First-principles data

compound, space group, theory, result
CeAuSn, P63/mmc, r²SCAN, density of electronic states at εF 0.24 per eV per atom
TiAg2Tl2S4, P4_2/mcm, r²SCAN+rVV10, average atomic basin volume of thallium from Bader analysis 30.8 Å^3; average atomic basin volume of silver from Bader analysis 20.8 Å^3; average atomic basin volume of titanium from Bader analysis 9.5 Å^3; average atomic basin volume of sulfur from Bader analysis 27.4 Å^3
TiI2Cl, Amm2, r²SCAN+U+rVV10, hydrostatic pressure coefficient of the energy gap -42.6 meV/GPa; calculated derivative of the band gap with respect to ln V 0.46 eV; calculated slope of the minimum direct gap vs. ln(V/V0) 0.47 eV; d ln M/d ln V 0.17; bulk modulus 10.7 GPa
C14H28Cu2O20, P-1, r²SCAN+rVV10, bulk modulus B 34 GPa